Task: estimate the GGA-PBEsol result for a neutral selenium self-interstitial (Se_i) in NaCuSe [Cmme] (24-atom supercell at +0.8% equibiaxial strain parallel to (110), pure elements as reservoirs) (remark: doubtful: it includes the strain energy of another functional's geometry).
Answer: defect formation energy 0.8 eV

Q: What does SevenNet-0+D3(BJ) (machine-learned potential) give for neutral interstitial lithium (Li_i) in HfGeSi4N8 [I-4] (supercell size: 28 atoms, reference: pure elements)?
A: The defect formation energy is 0.6 eV.

Task: estimate the GGA-PBEsol result for a neutral calcium monovacancy (V_Ca) in CaSO4 [Pmn21] (supercell size: 24 atoms, reference: pure elements).
Answer: defect formation energy 10.9 eV

Q: What does GGA-PBE give for a neutral selenium-on-tungsten antisite defect (Se_W) (site 1 of 2) in TaW2MoSe8 [Pmm2] (supercell size: 24 atoms, reference: pure elements) (remark: doubtful: it includes the strain energy of another functional's geometry)?
A: The defect formation energy is 4.0 eV.

Task: estimate the LDA result for a neutral Cu interstitial in Ge3Si [P3m1] (36-atom cell, Ge-rich) (remark: doubtful: it includes the strain energy of another functional's geometry).
Answer: defect formation energy 1.3 eV

Task: estimate the LDA result for a neutral selenium monovacancy (V_Se) (site 2 of 4) in SnGe5Se6 [Pm] (supercell size: 24 atoms, reference: pure elements) (remark: doubtful: it includes the strain energy of another functional's geometry).
Answer: defect formation energy 2.4 eV

Q: What does LDA give for a neutral Si vacancy in willemite-II Si3N4 [I-43d] (28-atom cell, Si-rich) (remark: doubtful: it includes the strain energy of another functional's geometry)?
A: The defect formation energy is 11.3 eV.

Q: What does r2SCAN+D3(BJ)-ATM give for a neutral potassium monovacancy (V_K) in KLaTi2O6 [Amm2] (supercell size: 40 atoms, reference: pure elements) (remark: doubtful: it includes the strain energy of another functional's geometry)?
A: The defect formation energy is 4.9 eV.

Task: estimate the MACE-MPA-0+D3(BJ) (machine-learned potential) result for a neutral silicon monovacancy (V_Si) (site 1 of 3) in Si6GeC5 [P31m] (supercell size: 36 atoms, reference: pure elements).
Answer: defect formation energy 1.3 eV

Task: estimate the SevenNet-l3i5 (machine-learned potential) result for a neutral lead monovacancy (V_Pb) (site 1 of 2) in Pb3Ti2SnO9 [Cmm2] (supercell size: 30 atoms, reference: pure elements).
Answer: defect formation energy 3.8 eV

Q: What does GGA-PBEsol give for a neutral nitrogen self-interstitial (N_i) in chalcopyrite MgSiN2 (supercell size: 32 atoms, reference: pure elements)?
A: The defect formation energy is 4.0 eV.

Task: estimate the PET-OMat-S+D3(BJ) (machine-learned potential) result for a neutral Se vacancy (next to 3 W) in WMoSe4 [P-6m2] (under +0.75% of biaxial strain in the (0001) plane, 24-atom cell, from the pure elements).
Answer: defect formation energy 3.5 eV

Task: estimate the GGA-PBEsol result for a neutral tantalum monovacancy (V_Ta) in a sheet of TaMoS4 (supercell size: 36 atoms, reference: pure elements).
Answer: defect formation energy 7.4 eV

Task: estimate the GGA-PBE result for a neutral W vacancy in NbW [Cmmm] (32-atom cell, W-rich).
Answer: defect formation energy 4.0 eV

Task: estimate the SevenNet-0 (machine-learned potential) result for a neutral Al vacancy (6-fold site) in θ-Al2O3 [C2/m] (30-atom cell, Al-rich).
Answer: defect formation energy 12.1 eV

Q: What does LDA give for a neutral mercury monovacancy (V_Hg) in HgAlInS2Se2 [C2] (supercell size: 35 atoms, reference: pure elements) (remark: doubtful: it includes the strain energy of another functional's geometry)?
A: The defect formation energy is 3.1 eV.